CoNi$_3$Si$_8$ (Cmmm), neutral vacant nickel site (VNi) (site 1 of 2), 24-site supercell, all Δμ = 0 relative to the elemental phases; GGA-PBE; E$_{form}$ 2.4 eV
W$_2$MoCrN$_4$ (P-3m1), neutral vacant tungsten site (VW), 32-site supercell, all Δμ = 0 relative to the elemental phases; GGA-PBEsol (remark: doubtful); E$_{form}$ 1.0 eV
Ge$_2$STe (Cm), neutral antisite germanium on the tellurium sublattice (GeTe), -2% biaxial strain in the (100) plane (hexagonal {0001}), 36-atom supercell, referenced to the pure elements; GGA-PBEsol; E$_{form}$ 1.2 eV
In3Ga3As5Sb (P3m1), neutral Ga vacancy (site 2 of 3), 36-atom cell, from the pure elements; PET-OMat-S (machine-learned potential); E$_{form}$ 0.9 eV
TiNb$_4$CN$_4$ (C2/m), neutral vacant niobium site (VNb) (next to 2 C and 4 N), 30-site supercell, all Δμ = 0 relative to the elemental phases; GGA-PBE (remark: doubtful: it includes the strain energy of another functional's geometry); E$_{form}$ 1.2 eV
HfZr3O8 (I-42m), neutral Hf-on-Zr antisite (site 1 of 2), 24-atom cell, from the pure elements; MS2 (remark: doubtful: it includes the strain energy of another functional's geometry); E$_{form}$ -0.1 eV
Mg$_2$ZnO$_3$ (P2$_1$/m), neutral vacant oxygen site (VO) (next to 4 Mg and 2 Zn), 24-site supercell, all Δμ = 0 relative to the elemental phases; revTPSS (remark: doubtful: it includes the strain energy of another functional's geometry); E$_{form}$ 5.6 eV
TiNbN$_2$ (P-6m2), neutral vacant nitrogen site (VN), 36-site supercell, all Δμ = 0 relative to the elemental phases; GGA-PBE; E$_{form}$ 2.6 eV
SnGeO$_4$ (P2/c), neutral vacant oxygen site (VO) (next to 1 Ge and 2 Sn), 24-site supercell, all Δμ = 0 relative to the elemental phases; r²SCAN+D3(BJ)-ATM (remark: doubtful: it includes the strain energy of another functional's geometry); E$_{form}$ 4.6 eV
TiTaAl$_6$ (Cmmm), neutral vacant aluminum site (VAl) (site 1 of 3), 32-site supercell, all Δμ = 0 relative to the elemental phases; GGA-PBE (remark: doubtful: it includes the strain energy of another functional's geometry); E$_{form}$ 2.2 eV
Ti$_2$InN MAX phase, neutral vacant titanium site (VTi), 32-site supercell, all Δμ = 0 relative to the elemental phases; r²SCAN; E$_{form}$ 2.7 eV
ZrTi$_3$Si$_8$ (C222), neutral antisite silicon on the titanium sublattice (SiTi) (site 2 of 2), 24-site supercell, all Δμ = 0 relative to the elemental phases; PET-OMat-S (machine-learned potential); E$_{form}$ 4.1 eV
NaBiS2 (R-3m), neutral Na-on-Bi antisite, 28-atom cell, from the pure elements; GGA-PBEsol; E$_{form}$ 0.9 eV
Zn2SeTe (R3m), neutral Te-on-Se antisite, under +0.5% of biaxial strain in the (0001) plane ({111} on the underlying cubic axes), 28-atom cell, from the pure elements; PET-MAD-S 1.6 (machine-learned potential); E$_{form}$ 0.5 eV
Ge$_5$SiAsP$_5$, neutral antisite arsenic on the phosphorus sublattice (AsP) (site 3 of 5) in a sheet, 36-site supercell, all Δμ = 0 relative to the elemental phases; GGA-PBE; E$_{form}$ 0.0 eV
Ge$_3$Si$_4$ (Cm), neutral vacant silicon site (VSi) (site 6 of 8), Si-rich limit, 42-atom supercell; GGA-PBEsol (remark: doubtful: it includes the strain energy of another functional's geometry); E$_{form}$ 2.6 eV
MoSSe (P-6m2), neutral H interstitial, 24-atom cell, from the pure elements; PBE+D3(BJ); E$_{form}$ 0.9 eV
ThCr2Si2-type YIr$_2$Si$_2$, neutral antisite silicon on the iridium sublattice (SiIr), 25-site supercell, all Δμ = 0 relative to the elemental phases; DFT-LDA; E$_{form}$ 2.4 eV
In3GaSb4 (P-43m), neutral Sb interstitial, 32-atom cell, from the pure elements; GGA-PBEsol (remark: doubtful: it includes the strain energy of another functional's geometry); E$_{form}$ 1.9 eV
MgZnO2 (Cm), neutral Li interstitial, 36-atom cell, from the pure elements; rSCAN (remark: doubtful: it includes the strain energy of another functional's geometry); E$_{form}$ 0.6 eV
InGa2N3 (P3m1), neutral Ga vacancy (site 1 of 4), 36-atom cell, from the pure elements; PBE+D3(BJ) (remark: doubtful: it includes the strain energy of another functional's geometry); E$_{form}$ 7.3 eV
MgCu$_2$GeTe$_4$ (I-4), neutral lithium interstitial (Li$_{i}$), 32-site supercell, all Δμ = 0 relative to the elemental phases; PET-OMAD-S+D3(BJ) (machine-learned potential); E$_{form}$ -1.1 eV
MgCdGe$_2$As$_4$ (I-4), neutral antisite germanium on the magnesium sublattice (GeMg), 32-site supercell, all Δμ = 0 relative to the elemental phases; GGA-PBEsol (remark: doubtful: it includes the strain energy of another functional's geometry); E$_{form}$ 1.8 eV
α-MoTe$_2$, neutral vacant molybdenum site (VMo), Mo-rich limit, 24-atom supercell; MACE-MPA-0 (machine-learned potential) (remark: doubtful: it includes the strain energy of another functional's geometry); E$_{form}$ 2.1 eV
β-NaS (P6$_3$/mmc), neutral vacant sodium site (VNa) (site 2 of 2), biaxially strained by +1% in the (0001) plane, supercell of 32 atoms, sodium-rich; MACE-MPA-0 (machine-learned potential); E$_{form}$ 1.8 eV
Sn$_2$SSe (R-3m), neutral vacant tin site (VSn) (next to 6 Se), 32-site supercell, all Δμ = 0 relative to the elemental phases; SCAN (remark: doubtful: it includes the strain energy of another functional's geometry); E$_{form}$ 0.3 eV
ScBiFe2O6 (R3), neutral Bi-on-Sc antisite, 40-atom cell, from the pure elements; GGA-PBE; E$_{form}$ 5.8 eV
YSc$_2$In$_2$N$_5$ (Cm), neutral vacant nitrogen site (VN) (next to 3 In and 3 Sc), 30-site supercell, all Δμ = 0 relative to the elemental phases; TPSS (remark: doubtful: it includes the strain energy of another functional's geometry); E$_{form}$ 2.3 eV
Pd$_6$GeSi$_2$ (P31m), neutral vacant palladium site (VPd) (11-fold site), 27-site supercell, all Δμ = 0 relative to the elemental phases; PET-MAD-S 1.6 (machine-learned potential); E$_{form}$ 1.4 eV
AlSb, neutral vacant antimony site (VSb), Sb-rich limit, 32-atom supercell; GGA-PBEsol; E$_{form}$ 3.6 eV
Cu$_2$ZnO$_4$ (Fddd), neutral antisite zinc on the copper sublattice (ZnCu), 28-site supercell, all Δμ = 0 relative to the elemental phases; SevenNet-l3i5 (machine-learned potential); E$_{form}$ -1.0 eV
HfZrO3Te, neutral Hf vacancy in a sheet, 24-atom cell, from the pure elements; WC (remark: doubtful: it includes the strain energy of another functional's geometry); E$_{form}$ 9.0 eV